DFT results

[band alignment in G0W0 (on r²SCAN's bands)] cadmium(II) bromide in P-3m1, (0001) facet: ionisation energy by G0W0 = 8.88 eV, electron affinity by G0W0 at the most stable face = 4.01 eV
[band alignment in G0W0 (on r²SCAN's bands)] BiO7PbTc in P-3, (0001) facet: ionisation energy by G0W0 = 8.78 eV, electron affinity by G0W0 at the most stable face = 5.22 eV
[band alignment in G0W0 (on r²SCAN's bands)] indium antimonate in I4_1md, (100) facet: ionisation energy by G0W0 = 9.18 eV, electron affinity by G0W0 at the most stable face = 6.48 eV
[band alignment in G0W0 (on r²SCAN's bands)] I6Li2Zr in R-3, (0001) facet: ionisation energy by G0W0 = 7.65 eV, electron affinity by G0W0 at the most stable face = 4.27 eV